DFT results

- CaAg₄P₂ in Cmmm: MS-PBEl density of states within about 0.2 eV of the Fermi level 0.251 states/eV per atom
- NaYCl₂Br₂ in R3m: DFT-PBEsol volume 27.1 Å³ per atom